Ni(Me-amd)2 adsorbed on Ni/Si-terminated NiSi(111) precovered with 3.9 I per nm², 1.54 nm² cell, Me-amd: N,N'-dimethylacetamidinate
functional: rev-vdW-DF2
remark: the surface itself rearranges; the layer rearranges into a higher form than its reference, and a lower one may exist; an adsorbed state may be short-lived; it may split as it lands
longest Ni-N bond length within the adsorbate: 2.30 Å